Simulation summary

Compound  Symmetry  Method  Remark  Mixing energy relative to SrCo₃Ga₂ and SrCo₃Al₂ in the P6/mmm structure [meV/atom]
ordered SrCo₃Al₀.₅Ga₁.₅  P6̄m2, hexagonal  vdW-DF  doubtful: it includes the strain energy of another functional's geometry  -0.224